DFT results

- Ag5PS4Cl2 (Amm2), antimony on the sulfur site (Sb_S) (4-fold site), 1/12 substitution: PET-OMat-S (machine-learned potential) substitution energy E_sub 1.4 eV